Calculated properties

formula	symmetry	case	theory	remark	r2SCAN Boltzmann-transport lattice thermal conductivity κ_l along the best-conducting direction at 300 K [W/(m K)]	average LTC at 300 K excluding isotope scattering, from r2SCAN Boltzmann transport calculations [W/(m K)]	κ_L along a at 300 K (BTE, r2SCAN) [W/(m K)]	lattice thermal conductivity along the b axis at 300 K (BTE, r2SCAN) [W/(m K)]	c-axis phonon thermal conductivity κ_ph at T = 300 K (Boltzmann transport equation, r²SCAN meta-GGA) [W/(m K)]
Bi2CaO6	P42/mnm, No. 136	temperature: 300, grain: 50	DFT-r2SCAN	without scattering by electrons	8.76	8.59	8.76	8.76	8.20